Relaxed structures from a DFT study of Ni(MeCp)2 adsorbed on hydroxylated α-Al2O3(0001), with 15.3 bridging OH per nm²

They can include metastable forms and reference structures, such as a clean host or a free molecule. Learned potentials proposed many of the starting structures, and made any amorphous part.

A slab (Al49C12H35NiO84, net moment 2 μB), relaxed in r2SCAN+rVV10 with the first 35 atoms held:
181
Lattice="12.5758 0 0 -6.2879 10.891 0 0 0 28" pbc="T T F"
Al 0.001 0 5
Al 8.085 1.556 5
Al 3.594 3.112 5
Al -0.897 4.668 5
Al 7.187 6.224 5
Al 2.696 7.78 5
Al -1.796 9.335 5
O 11.002 0.59 5.137
O 1.299 1.069 5.137
O 3.871 1.453 5.137
O 6.511 2.146 5.137
O 9.383 2.625 5.137
O -0.621 3.009 5.137
O 2.019 3.702 5.137
O 4.892 4.181 5.137
O 7.464 4.565 5.137
O -2.472 5.258 5.137
O 0.401 5.737 5.137
O 2.972 6.121 5.137
O 5.612 6.814 5.137
O -4.091 7.293 5.137
O -1.519 7.677 5.137
O 1.121 8.369 5.137
O 3.994 8.848 5.137
O 6.565 9.233 5.137
O -3.37 9.925 5.137
O -0.498 10.404 5.137
O 2.074 10.789 5.137
Al 5.391 1.038 6.002
Al 0.899 2.594 6.002
Al 8.984 4.149 6.002
Al 4.492 5.705 6.002
Al 0.001 7.261 6.002
Al -4.49 8.817 6.002
Al 3.594 10.373 6.002
Al 2.696 0.519 6.281
Al 10.78 2.075 6.281
Al 6.289 3.631 6.281
Al 1.797 5.187 6.28
Al -2.694 6.743 6.281
Al 5.391 8.299 6.281
Al 0.898 9.855 6.28
O 4.275 0.066 7.281
O 6.789 0.56 7.278
O 9.598 0.933 7.279
O -0.216 1.621 7.282
O 2.297 2.115 7.278
O 5.106 2.489 7.279
O 7.869 3.177 7.281
O 10.382 3.671 7.279
O 0.614 4.045 7.279
O 3.377 4.733 7.28
O 5.891 5.227 7.278
O 8.7 5.601 7.279
O -1.115 6.289 7.281
O 1.399 6.782 7.277
O 4.208 7.156 7.277
O 6.97 7.845 7.281
O -3.092 8.338 7.279
O -0.284 8.712 7.279
O 2.478 9.401 7.279
O 4.992 9.895 7.278
O -4.775 10.268 7.28
Al 2.696 7.778 8.147
Al 8.086 1.555 8.152
Al 3.594 3.11 8.15
Al -0.897 4.666 8.152
Al 7.188 6.222 8.15
Al -1.796 9.335 8.151
Al -6.286 10.889 8.153
Al 5.388 1.039 8.611
Al 0.895 2.593 8.612
Al 8.98 4.15 8.613
Al 4.491 5.705 8.61
Al -0.004 7.262 8.61
Al -4.494 8.817 8.612
Al 3.591 10.374 8.611
O 8.359 0.124 9.461
O 11.184 0.477 9.473
O 1.112 0.964 9.468
O 3.868 1.676 9.464
O 6.694 2.034 9.468
O 9.198 2.521 9.467
O -0.622 3.233 9.466
O 2.202 3.589 9.468
O 4.705 4.075 9.465
O 7.46 4.789 9.463
O -2.287 5.146 9.469
O 0.214 5.633 9.467
O 2.97 6.343 9.46
O 5.794 6.703 9.469
O 8.3 7.187 9.466
O -1.52 7.9 9.467
O 1.301 8.254 9.467
O 3.809 8.742 9.46
O 6.563 9.456 9.466
O -3.187 9.813 9.468
O -0.685 10.3 9.466
Al 2.697 0.517 10.388
Al 10.781 2.074 10.391
Al 6.29 3.629 10.392
Al 1.796 5.186 10.381
Al -2.693 6.741 10.39
Al 5.389 8.297 10.391
Al 0.898 9.855 10.385
Al 12.555 0.02 10.726
Al 8.061 1.578 10.723
Al 3.573 3.13 10.721
Al -0.919 4.688 10.724
Al 7.167 6.241 10.719
Al 2.674 7.799 10.712
Al -1.818 9.354 10.722
O 6.938 0.444 11.612
H 4.823 0.601 11.649
O 9.602 1.101 11.575
O -0.421 1.542 11.631
O 2.449 2.002 11.613
O 5.112 2.658 11.57
O 7.659 3.098 11.627
O -2.042 3.555 11.613
O 0.624 4.216 11.572
O 3.18 4.662 11.616
O 6.031 5.117 11.598
H 3.936 5.275 11.598
O 8.706 5.765 11.566
O -1.32 6.209 11.632
O 1.561 6.666 11.621
O 4.208 7.336 11.575
O 6.772 7.767 11.623
O -2.944 8.223 11.61
H 7.528 8.38 11.64
O -0.279 8.884 11.581
O 2.277 9.33 11.596
O 5.147 9.778 11.618
H 3.023 9.952 11.612
O -4.766 10.435 11.569
O -2.218 10.877 11.628
H 0.332 2.157 11.654
H 8.405 3.719 11.656
H -0.571 6.827 11.661
H 7.33 0.168 12.445
H 2.847 1.715 12.438
H -1.647 3.271 12.441
H 2 6.361 12.421
H -2.554 7.939 12.44
H 5.543 9.475 12.44
H 9.748 1.381 12.478
H 5.292 2.896 12.479
H 0.779 4.499 12.473
H 6.363 4.862 12.463
H 8.872 5.998 12.479
H 4.309 7.602 12.492
H -0.145 9.201 12.475
H -4.598 10.692 12.476
H 4.007 5.249 13.745
H 6.054 7.009 13.656
H 1.675 8.177 13.679
H 3.673 9.941 13.842
C 4.503 5.695 14.597
C 5.578 6.627 14.551
C 2.137 8.509 14.597
C 3.2 9.453 14.682
H 0.512 6.438 15.461
Ni 3.866 7.558 15.513
C 5.913 6.966 15.892
C 1.795 8.093 15.914
C 4.184 5.466 15.965
C 3.521 9.623 16.055
H 6.678 7.666 16.197
H 3.399 4.822 16.335
C 0.714 7.132 16.28
H -0.221 7.657 16.501
H 4.298 10.258 16.453
C 5.057 6.248 16.773
C 2.656 8.785 16.814
H 0.977 6.548 17.164
H 2.661 8.674 17.888
C 5.082 6.291 18.264
H 5.409 7.266 18.628
H 5.771 5.542 18.667
H 4.095 6.086 18.683

A slab (Al49C12H35NiO84, net moment 2 μB), relaxed in r2SCAN+rVV10 with the first 35 atoms held:
181
Lattice="12.5758 0 0 -6.2879 10.891 0 0 0 28" pbc="T T F"
Al 0.001 0 5
Al 8.085 1.556 5
Al 3.594 3.112 5
Al -0.897 4.668 5
Al 7.187 6.224 5
Al 2.696 7.78 5
Al -1.796 9.335 5
O 11.002 0.59 5.137
O 1.299 1.069 5.137
O 3.871 1.453 5.137
O 6.511 2.146 5.137
O 9.383 2.625 5.137
O -0.621 3.009 5.137
O 2.019 3.702 5.137
O 4.892 4.181 5.137
O 7.464 4.565 5.137
O -2.472 5.258 5.137
O 0.401 5.737 5.137
O 2.972 6.121 5.137
O 5.612 6.814 5.137
O -4.091 7.293 5.137
O -1.519 7.677 5.137
O 1.121 8.369 5.137
O 3.994 8.848 5.137
O 6.565 9.233 5.137
O -3.37 9.925 5.137
O -0.498 10.404 5.137
O 2.074 10.789 5.137
Al 5.391 1.038 6.002
Al 0.899 2.594 6.002
Al 8.984 4.149 6.002
Al 4.492 5.705 6.002
Al 0.001 7.261 6.002
Al -4.49 8.817 6.002
Al 3.594 10.373 6.002
Al 2.696 0.519 6.281
Al 10.78 2.075 6.281
Al 6.289 3.631 6.281
Al 1.797 5.187 6.281
Al -2.694 6.742 6.281
Al 5.39 8.299 6.281
Al 0.899 9.854 6.28
O 4.275 0.066 7.281
O 6.788 0.559 7.278
O 9.598 0.933 7.279
O -0.216 1.622 7.28
O 2.298 2.116 7.279
O 5.106 2.489 7.279
O 7.869 3.177 7.281
O 10.382 3.67 7.279
O 0.615 4.045 7.28
O 3.377 4.733 7.282
O 5.89 5.227 7.278
O 8.7 5.6 7.278
O -1.114 6.288 7.281
O 1.399 6.782 7.278
O 4.208 7.156 7.279
O 6.97 7.845 7.28
O -3.092 8.339 7.278
O -0.283 8.712 7.279
O 2.479 9.401 7.279
O 4.992 9.895 7.277
O -4.774 10.268 7.278
Al 0.002 0 8.149
Al 7.188 6.222 8.149
Al 2.696 7.779 8.149
Al 8.085 1.555 8.152
Al 3.595 3.11 8.153
Al -0.897 4.666 8.153
Al -1.794 9.334 8.151
Al 5.387 1.04 8.612
Al 0.896 2.595 8.613
Al 8.981 4.149 8.612
Al 4.489 5.705 8.612
Al -0.002 7.26 8.611
Al -4.493 8.817 8.61
Al 3.591 10.375 8.61
O 8.358 0.12 9.461
O 11.186 0.479 9.467
O 1.114 0.965 9.465
O 3.869 1.678 9.465
O 6.694 2.035 9.468
O 9.197 2.519 9.467
O -0.623 3.232 9.466
O 2.203 3.59 9.471
O 4.705 4.077 9.468
O 7.461 4.788 9.463
O -2.288 5.145 9.468
O 0.215 5.632 9.468
O 2.972 6.345 9.467
O 5.793 6.701 9.469
O 8.301 7.186 9.461
O -1.52 7.9 9.464
O 1.304 8.256 9.466
O 3.808 8.743 9.463
O 6.564 9.457 9.461
O -3.188 9.812 9.47
O -0.685 10.3 9.466
Al 2.698 0.519 10.388
Al 10.779 2.073 10.393
Al 6.289 3.63 10.39
Al 1.798 5.186 10.39
Al -2.692 6.74 10.387
Al 5.39 8.298 10.388
Al 0.897 9.854 10.384
Al 12.557 0.018 10.715
Al 8.062 1.577 10.723
Al 3.572 3.134 10.725
Al -0.92 4.686 10.726
Al 7.168 6.241 10.716
Al 2.674 7.797 10.717
Al -1.818 9.355 10.723
O 6.936 0.445 11.609
H 4.825 0.599 11.65
O 9.602 1.099 11.567
O -0.417 1.539 11.627
O 2.45 1.999 11.615
H 0.332 2.159 11.649
O 5.113 2.659 11.57
O 7.66 3.099 11.626
O -2.049 3.555 11.607
O 0.623 4.211 11.57
O 3.17 4.656 11.632
O 6.042 5.118 11.614
O 8.707 5.769 11.568
O -1.32 6.209 11.629
O 1.549 6.671 11.613
O 4.21 7.338 11.588
O 6.775 7.772 11.602
O -2.94 8.221 11.611
H 7.523 8.394 11.616
O -0.276 8.88 11.57
O 2.279 9.329 11.612
O 5.141 9.781 11.601
H 3.027 9.952 11.59
O -4.769 10.439 11.572
O -2.218 10.877 11.629
H 8.415 3.711 11.653
H 3.924 5.269 11.661
H -0.566 6.822 11.652
H 7.32 0.18 12.448
H 2.855 1.711 12.436
H 6.431 4.835 12.444
H 1.95 6.384 12.437
H -2.541 7.929 12.434
H 9.752 1.307 12.491
H 5.286 2.91 12.477
H -1.694 3.277 12.454
H 0.788 4.465 12.477
H 8.87 6.017 12.477
H 4.327 7.658 12.484
H -0.118 9.153 12.474
H 5.484 9.517 12.46
H -4.624 10.73 12.473
H 11.603 0.522 13.691
H 6.173 7.359 13.684
H -4.317 8.972 13.749
H 3.108 9.85 13.702
C 11.049 0.203 14.565
C 3.588 10.284 14.568
C 6.142 7.558 14.748
C -4.268 8.994 14.838
H -3.353 8.471 15.136
H -4.158 10.033 15.161
C 7.105 8.348 15.442
H 4.322 6.479 15.468
C 5.184 7.09 15.69
Ni 5.138 9.261 15.676
C 11.351 0.53 15.916
C 3.176 10.124 15.92
H -0.383 1.118 16.253
H 2.33 9.546 16.262
C 6.731 8.362 16.816
C 4.084 10.827 16.761
C 5.55 7.585 16.97
H 7.253 8.886 17.604
H 5.012 7.423 17.892
C 10.303 0.043 18.247
H 9.725 0.921 18.552
H 11.298 0.138 18.684
H 3.535 10.058 18.685
